| compound | system | functional | remark | result |
|---|---|---|---|---|
| a-SiO2 (4.1 OH/nm²) | reaction O-[C4H12NSi]* + Ru(acac)3 → O-Ru(acac)2* + [C4H12NSi]acac (Ru(acac)3 = tris(acetylacetonato)ruthenium) at a full inhibitor layer of bis(dimethylamino)dimethylsilane (bound by SiMe2(NMe2)2 + H* → SiC4H12N* + C2H7N; 2.1 per nm²), less one molecule per cell,, surface cell area 1.45 nm², p = 10 Pa | transition-state theory on HSE06-D3(BJ)//r2SCAN+rVV10 | not checked against measurements; one patch of a glass that a learned potential made; the reference layer relaxed to a lower form; the slab has a lower form; with estimated vibrations | log10(k/s⁻¹) from the adsorbed state at 250 °C -25.2 |
| amorphous InGaZnO4 generated with a cooling rate of 270 K/ps | O atom (of a hydroxyl; neighbours Ga at 1.91 Å (which has 4 O), In at 2.24 Å (5 O), Zn at 2.33 Å (5 O); H at 0.973 Å; 0.97 Å from the defect) at interstitial H (charge -1; as a hydroxyl; nearest metals Ga at 2.5 Å, Zn at 2.6 Å, Ga at 2.6 Å, In at 2.8 Å and Ga at 3.0 Å) | DFT (r2SCAN) | such values missed their lab check; a learned potential made the glass; metals trap two of the electrons, and in HSE06 such forms are almost never as stable as charge +1; includes a lasting rearrangement of the glass | NQCC C_Q for ¹⁷O -6.16 MHz; EFG asymmetry parameter η 0.31 |